Computed values

When CaAcPTe (space group R3m) is calculated with r2SCAN+rVV10, the distance to the next valence band is 0.00 eV.
When Cu4Te2SeS (space group I-42m) is calculated with r²SCAN, the colour CIELAB (L*) is 87, the colour CIELAB (a*) is -5, the colour CIELAB (b*) is 72 and the colour CIELAB (C*) is 72.